Computed values

crystal; space group; system; method; remark; electron affinity χ [eV]
PtSe3TeV; Pm, #6; isolated sheet, 1 layer; r2SCAN+D3(BJ)+SOC; doubtful; 5.25
hafnium arsenide HfAs; Cmcm, #63; (001)-oriented surface, 4.4 Å film; hybrid DFT (HSE06); doubtful; 3.92
BCdLiO3; P-1, #2; (001)-oriented surface, 16.5 Å film; hybrid DFT (HSE06); -; 2.67
strontium indium oxide Sr2In2O5; C2/m, #12; (100)-oriented surface, 9.6 Å film; HSEsol; -; 2.20
CdZn4S2Te3; R3m; (11-20) surface, 8.3 Å film; DFT (PBEsol); -; 3.76
intermetallic RbNa2Bi; Fm-3m, #225; (110)-oriented surface, 11.3 Å film; DFT (PBEsol); -; 2.70
Sr2HfBiO6; P21/c; (010) surface, 11.9 Å film; r2SCAN+rVV10; -; 3.72
Pb3Sn2Se5; Immm; (100) surface, 8.5 Å film; DFT (PBEsol); -; 3.72
barium indium telluride BaIn2Te4; I422, #97; (100)-oriented surface, 8.5 Å film; hybrid DFT (HSE06); -; 3.74
Cd3Mg2SSe4; R3m, #160; (11-20)-oriented surface, 6.3 Å film; TASK; -; 2.72
yttrium selenide Y2Se3; R-3c, #167; (10-11)-oriented surface, 8.8 Å film; DFT-LDA; -; 4.71
ordered Hg0.5Zn0.5S; Pmc21, #26; (010)-oriented surface, 13.8 Å film; r2SCAN+D3(BJ)-ATM; -; 4.52
silver cadmium gallium oxide AgCd2GaO4; I-42m, #121; (100)-oriented surface, 7.7 Å film; DFT (PBEsol); -; 6.16
RbNaCdO2; -; (001) film, about 7 Å thick (on the ordered crystal's own axes), with K for the outermost Rb; DFT (PBEsol); -; 2.52
CaGa2SiN4; I-42m; (100) surface, 4.9 Å film; TASK; -; 3.22
zinc antimonide ZnSb2; P43212, #96; (001)-oriented surface, 10.5 Å film; DFT (r2SCAN); -; 3.64
Cl4MoOTl; C2, #5; isolated sheet, 2 layers; r2SCAN+rVV10; -; 5.56
francium cadmium iodide FrCdI3; C2/m, #12; (001)-oriented surface, 18.2 Å film; DFT (r2SCAN); -; 2.69
Mg2SSe; I-42d; (110) surface, 6.1 Å film; GAM; -; 3.18
NaAgC2; P4/mmm; (110) surface, 13.1 Å film; TASK; -; 2.75
Ba2PN3; Cmcm; (110) surface, 10.9 Å film; vdW-DF-cx; -; 1.85
intermetallic BaCaSn; -; thin film exposing the (001) face, about 10 Å thick, with Sr for the outermost Ba; rVV10; -; 2.73
zinc antimonide Zn3Sb2; P-1, #2; (100)-oriented surface, 8.4 Å film; DFT (PBEsol); -; 3.88
stibnite S3Sb2; -; isolated sheet, 1 layer; r2SCAN+D3(BJ); -; 4.05